When the (0001) face of ilmenite-type lithium niobate in R-3 (4.7-Å-thick slab) is calculated with DFT (PBEsol), the IP is 6.6 eV. We ran PBE0@PBE on the (11-20) face of In2AlP2As in P3m1 (8.3-Å-thick slab) and found that its IP is 6.1 eV. We ran DFT (PBEsol) on the (11-20) face of gallium nitride (11.1-Å-thick slab) and found that its IP is 5.9 eV. As measured, GaN (P63mc) has an ionisation energy of 7.5 eV (p-type; sum of electron affinity and band gap). When a two-dimensional (2D) nanosheet of BiSbO2Br2 is calculated with DFT-LDA, the IP is 7.0 eV. We ran DFT (r2SCAN) on the (11-20) surface of InGaNAs in R3m (3.6 Å film) and found that its IP is 5.5 eV. When a two-dimensional (2D) nanosheet of HfSn2Se6 in C2/m (2L) is calculated with optB88-vdW, the IP is 6.1 eV. When the (11-20) face of CdZn4Se3Te2 in R3m (6.2-Å-thick slab) is calculated with optB88-vdW, the IP is 5.5 eV. We ran DFT-LDA on a (10-10)-oriented film of aluminum arsenide (roughly 14 Å in thickness, outermost As sites occupied by N) and found that its IP is 4.9 eV. We ran LAK on the (11-20) surface of alpha-GeTe in R3m (10.4 Å film) and found that its IP is 4.8 eV. We ran HSE06@PBE on the (010) face of InGaN2 in Cm (8.4-Å-thick slab) and found that its IP is 6.2 eV. When a two-dimensional (2D) nanosheet of Ga2SeS in P3m1 (3L) is calculated with PBE+D3(BJ) (remark: doubtful), the IP is 5.2 eV. When the (110) face of cesium strontium chloride in Cmcm (16.5-Å-thick slab) is calculated with DFT (PBEsol), the IP is 6.7 eV. We ran hybrid DFT (HSE06) on the (010) face of GeSi2N4 in P21/m (7.4-Å-thick slab) and found that its IP is 6.6 eV. When a two-dimensional (2D) nanosheet of lead bromide in Cmce (3L) is calculated with DFT (r2SCAN), the IP is 7.2 eV. We ran HSE06@PBE on the (010) face of tantalum pentoxide in Cmmm (19.5-Å-thick slab) and found that its IP is 6.8 eV. When the (11-20) face of GaAlO3 in R3c (9.8-Å-thick slab) is calculated with DFT (PBEsol), the IP is 7.1 eV.